Simulation summary

crystal  space group  case  functional  remark  fault energy [mJ/m²]
Os  P63/mmc  (0001) extrinsic stacking fault  RPBE on r²SCAN geometries  not checked against measurements  1114
Rh  Fm-3m  coherent twin boundary on (111), under 3% compressive strain along the plane's normal, counting the work against that constant stress  LDA on r²SCAN geometries  not checked against measurements  108
AlRu  Pm-3m  (112) APB, shift vector 1/2[11-1], laterally offset from the ideal fault structure  LDA on r²SCAN geometries  the same calculation in r2SCAN missed its lab check  970
CdS  F-43m  intrinsic stacking fault (ISF) on (111)  LDA on r²SCAN geometries  -  -4.4
SiC  P63mc  single-layer Shockley stacking fault, (4,2) in Zhdanov's notation, in the (0001) plane, 6H polytype, Zhdanov stacking sequence running towards the silicon face, 3% compression perpendicular to the plane, constant-stress conditions with the mechanical work included  PBEsol on r²SCAN geometries  not checked against measurements  3.2
Al3Sc  Pm-3m  coherent twin boundary on (111), under 3% tensile strain along the plane's normal, counting the work against that constant stress  LDA on r²SCAN geometries  not checked against measurements  108
GaSb  F-43m  (110) APB, at a hole carrier density n_h of 2×10^20 cm^-3  LDA on r²SCAN geometries  not checked against measurements  170
InAs  F-43m  intrinsic stacking fault (ISF) on (111), electron concentration 2×10²⁰ cm⁻³  r2SCAN  not checked against measurements  31.5
BAs  F-43m  intrinsic stacking fault on (111), with 10×10²⁰ free holes per cm³  PBEsol on r²SCAN geometries  not checked against measurements  24.5
BeO  P63mc  I_1 stacking fault on (0001), 2% in-plane biaxial tension (strain)  r2SCAN  not checked against measurements  49.0
BN  F-43m  (110) APB, offset in-plane from the ideal structure, free-electron density n_e = 10×10²⁰/cm³  LDA on r²SCAN geometries  not checked against measurements  5980
(111) planar fault of intrinsic type in a random face-centered cubic Ir0.667Ru0.333 alloy  -  without solute segregation  r2SCAN  this method missed its lab check  166
Si  Fd-3m  coherent twin boundary on (111), with 2×10²⁰ free holes per cm³  LDA on r²SCAN geometries  not checked against measurements  5.9
HfN  Fm-3m  coherent twin on (111) whose composition plane is a cation layer  LDA on r²SCAN geometries  not checked against measurements  51.8
InN  P63mc  I_1 stacking fault on (0001), at a hole carrier density n_h of 2×10^20 cm^-3  HSE06 on r²SCAN geometries  not checked against measurements  50.1
ZnS  F-43m  coherent twin boundary with (111) as the twin plane, rotational twin, ε_xx = ε_yy = +2% (x, y in the twin plane)  HSE06 on r²SCAN geometries  not checked against measurements  3.5
Ag  Fm-3m  intrinsic stacking fault (ISF) on (111), 2% biaxial compressive strain in the plane  RPBE on r²SCAN geometries  not checked against measurements  9.5
GaN  P63mc  I2-type BSF on (0001), electron concentration 2×10²⁰ cm⁻³  HSE06 on r²SCAN geometries  not checked against measurements  66.4
AlN  P63mc  I_1 stacking fault on (0001), electron concentration 10×10²⁰ cm⁻³  HSE06 on r²SCAN geometries  not checked against measurements; the cell has little or no gap  -13.8
AlAs  F-43m  coherent twin boundary with (111) as the twin plane, rotation twin, n = 2×10²⁰ cm⁻³  LDA on r²SCAN geometries  not checked against measurements  12.2
AuCu3  Pm-3m  (111) APB, R = 1/2[1-10]  PBEsol on r²SCAN geometries  the same calculation in r2SCAN missed its lab check  101
Pt  Fm-3m  intrinsic stacking fault (ISF) on (111)  LDA on r²SCAN geometries  -  335
GaP  F-43m  intrinsic stacking fault on (111), in a short supercell  HSE06 on r²SCAN geometries  the same calculation in r2SCAN missed its lab check on alloys  39.4
CdTe  F-43m  antiphase boundary on (110), after sliding sideways from the ideal structure, with 2×10²⁰ free holes per cm³  r2SCAN  not checked against measurements  929